DFT results

We ran N12 on orthorhombic MnB4 (Immm) and found that its heat of formation is -0.39 eV per atom.

When triclinic Zr10CrW (P-1) is calculated with PET-OMat-S (machine-learned potential), the heat of formation is 0.09 eV per atom.

We ran DFT-PBEsol on cubic AgPdSn (F-43m) and found that its heat of formation is -0.20 eV per atom.

When rhombohedral LaCr2AlO6 (R3) is calculated with WC (remark: not the ground state; doubtful: it includes the strain energy of another functional's geometry), the heat of formation is -2.75 eV per atom.

When trigonal CuAu2In2 (P-3m1) is calculated with hybrid DFT (HSE06) (remark: doubtful: it includes the strain energy of another functional's geometry), the heat of formation is -0.18 eV per atom.

When monoclinic Cs3PSeS2 (Cc) is calculated with SCAN (remark: doubtful: it includes the strain energy of another functional's geometry), the heat of formation is -1.11 eV per atom.

When trigonal Li3ErBi2 (P-3m1) is calculated with SevenNet-0 (machine-learned potential), the heat of formation is -0.64 eV per atom.

When rhombohedral TaV2N3 (R32) is calculated with SCAN, the heat of formation is -1.33 eV per atom.

When CsMg2Cu2As3 (Pmmm) is calculated with DFT-PBEsol, the heat of formation is -0.30 eV per atom.

We ran OFR2 on tetragonal La2Ru2SnSi (P4mm) (remark: doubtful: it includes the strain energy of another functional's geometry) and found that its heat of formation is -0.66 eV per atom.

We ran r2SCAN+D3(BJ) on Zr3Pt2S7Se3 (P3m1) and found that its heat of formation is -1.24 eV per atom.

When trigonal Zr2PtS2Se4 (P3m1) is calculated with mBEEF (remark: doubtful: it includes the strain energy of another functional's geometry), the heat of formation is -1.18 eV per atom.

When trigonal GaAl5P5As (P3m1) is calculated with DFT-PBEsol, the heat of formation is -0.52 eV per atom.

When PdPtFe6 (P-6m2) is calculated with DFT (r2SCAN), the heat of formation is -0.03 eV per atom.

We ran DFT-PBEsol on tetragonal PtRu8 (I4/mmm) and found that its heat of formation is 0.07 eV per atom.

We ran rVV10 on In2Sb2Se3Te3 (P2/m) and found that its heat of formation is -0.24 eV per atom.

We ran PET-OMAD-S (machine-learned potential) on tetragonal LaZnAl2Ga (I4mm) and found that its heat of formation is -0.44 eV per atom.

When monoclinic Ag3TlGa2Se6 (C2/m) is calculated with vdW-DF (remark: doubtful: it includes the strain energy of another functional's geometry), the heat of formation is -0.17 eV per atom.

When monoclinic Ca3V2O8 (C2/m) is calculated with DFT-PBEsol, the heat of formation is -2.92 eV per atom. When Ca3V2O8 (R3c) is measured, the formation enthalpy is -3777.9 kJ/mol (298 K).

When hexagonal Nb4HgAlC2 (P-6m2) is calculated with optB88-vdW (remark: doubtful: it includes the strain energy of another functional's geometry), the heat of formation is -0.58 eV per atom.

When BaSrAl4O8 (P-31m) is calculated with DFT-PBEsol, the heat of formation is -3.13 eV per atom.

We ran DFT (r2SCAN) on TaCo5Al4 (P4/mmm) and found that its heat of formation is -0.47 eV per atom.

We ran hybrid DFT (HSE06) on trigonal PbSn2S3 (P-3m1) and found that its heat of formation is -0.40 eV per atom.

When monoclinic Hf3O5 (C2/c) is calculated with DFT (r2SCAN) (remark: doubtful), the heat of formation is -3.40 eV per atom.